Simulation summary

## clean (111) surface of copper, C atom (bonded to O and Ru) of intact adsorbed tricarbonyl(1,3-cyclohexadiene)ruthenium, adsorbed at a surface density of 1.14 × 10¹⁴ per cm²
r2SCAN+rVV10 results
remark: at best metastable, as a reacted form is lower
C-O bond distance: 1.15 Å
C-Ru bond distance: 1.87 Å
perpendicular height above the outermost heavy atom of the adsorbate-free substrate: 2.9 Å

## pristine RuAl(110), C atom (in CO; bonded to O, and to 2 Ru and Al of the surface) of reacted Cr(CO)6 (split into C5CrO5 (on Al and Ru) and CO (on Al and Ru)), adsorbed at a surface density of 1.00 × 10¹⁴ per cm²
r2SCAN+rVV10 results
remark: other products may be lower
C-O bond distance: 1.18 Å
minimum adsorbate–substrate bond length d(C–Ru): 1.97 Å
longest C–Ru(surf) bond length: 2.13 Å
C(adsorbate)-Al(surface) bond distance: 2.31 Å
perpendicular height above the outermost heavy atom of the adsorbate-free substrate: 1.5 Å

## Ru(0001)-(2×2) with 0.25 ML of O in hcp sites, C atom (in CO; bonded to O, and to Ru of the surface) of reacted W(CO)6 (split into C5O5W (on Ru) and CO (on Ru)), adsorbed at a surface density of 0.99 × 10¹⁴ per cm²
r2SCAN+rVV10 results
remark: other products may be lower
C-O bond distance: 1.15 Å
C(adsorbate)-Ru(surface) bond distance: 1.89 Å
perpendicular height above the outermost heavy atom of the adsorbate-free substrate: 0.8 Å

## clean (110) surface of tungsten, C atom (in C5O5W; bonded to O and W; one of 3 alike) of the adsorbed product of the step W(CO)6 → W(CO)5* + CO*, adsorbed at a surface density of 0.88 × 10¹⁴ per cm²
r2SCAN+rVV10 results
remark: the product may have lower forms
C-O bond distance: 1.14 Å
C-W bond distance: 2.03 Å
perpendicular height above the outermost heavy atom of the adsorbate-free substrate: 3.8 Å

## α-quartz O₂Si, Si-site Mg next to Si-site C, C1 geometry, q = -1
r2SCAN results
defect bond length d_C-O (shortest): 1.217 Å
total spin moment m_spin: 1 μ_B

## unpassivated silicon (100) in the p(2×2) tilted-dimer structure, C atom (bonded to O, and to Si of the surface) of intact adsorbed CO, adsorbed at a surface density of 0.85 × 10¹⁴ per cm²
r2SCAN+rVV10 results
C-O bond distance: 1.14 Å
C(adsorbate)-Si(surface) bond distance: 1.85 Å
perpendicular height above the outermost heavy atom of the adsorbate-free substrate: 1.1 Å

## monoclinic HfO₂ (P2₁/c), Hf-site Sr next to O-site C, q = -1, 3-coordinate O site, point group C1
r2SCAN results
carbon–oxygen bond distance in the defect center: 1.478 Å
total spin moment m_spin: 1 μ_B

## clean (110) surface of molybdenum, C atom (bonded to O and Co, and to 3 Mo of the surface; one of 2 alike) of intact adsorbed CoCp(CO)2, adsorbed at a surface density of 0.89 × 10¹⁴ per cm²
r2SCAN+rVV10 results
C-O bond distance: 1.34 Å
C-Co bond distance: 1.91 Å
minimum adsorbate–substrate bond length d(C–Mo): 2.09 Å
longest C–Mo(surf) bond length: 2.33 Å
perpendicular height above the outermost heavy atom of the adsorbate-free substrate: 1.3 Å

## bare NiSi(010), in the setting Pnma, whose b is the shortest axis, C atom (bonded to O and Co; one of 2 alike) of intact adsorbed Co(CO)3(NO), coverage 0.89 per nm²
r2SCAN+rVV10 results
remark: the thin slab distorts; the surface is metastable, as it has a lower form; partly dissociated, with a bond stretched by over 18%; a bond of the surface opens
C-O bond distance: 1.14 Å
C-Co bond distance: 1.75 Å
perpendicular height above the outermost heavy atom of the adsorbate-free substrate: 2.7 Å

## clean (111) surface of iridium, C atom (bonded to O and Mo, and to Ir of the surface; one of 3 alike) of intact adsorbed Mo(CO)6, adsorbed at a surface density of 0.98 × 10¹⁴ per cm²
r2SCAN+rVV10 results
remark: at best metastable, as a reacted form is lower
C-O bond distance: 1.17 Å
C-Mo bond distance: 2.34 Å
C(adsorbate)-Ir(surface) bond distance: 1.93 Å
perpendicular height above the outermost heavy atom of the adsorbate-free substrate: 2.0 Å

## gaseous tricarbonyl(2,3-dimethylbutadiene)ruthenium (Ru(dmbd)(CO)3), C atom (bonded to O and Ru; one of 3 alike), free gas-phase molecule
r2SCAN+rVV10 results
C-O bond distance: 1.15 Å
C-Ru bond distance: 1.91 Å

## bare CoSi2(111), ending in a Si-Co-Si trilayer, C atom (bonded to O and 2 C) of intact adsorbed acetylacetone (enol), coverage 0.91 per nm²
r2SCAN+rVV10 results
C-O bond distance: 1.30 Å
minimum C–C bond length: 1.41 Å
length of the longest carbon–carbon bond: 1.48 Å
perpendicular height above the outermost heavy atom of the adsorbate-free substrate: 2.6 Å